gallium-doped germanium with a dopant concentration of 10^19.92 cm⁻³, grown at 900 °C under a hydrogen partial pressure of 10^−1 bar and subsequently annealed at 300 °C; VASP (PBEsol with hybrid band edges); log10 of the holes per cm³ 19.92; acceptor level 0.00817 eV; log10 of the compensating charge per cm³ 12.92; supersaturation -0.508 eV
zinc-doped GaAs containing 8 mol% GaSb, with a dopant concentration of 10^19.35 cm⁻³, after growth in 10^−1 bar of hydrogen at 500 °C and anion share 0.6 followed by annealing at 400 °C; HSE (33% exact exchange) defect energies with PBEsol corrections in mass action; log10 of the holes per cm³ 19.35; log10 of the compensating charge per cm³ 14.78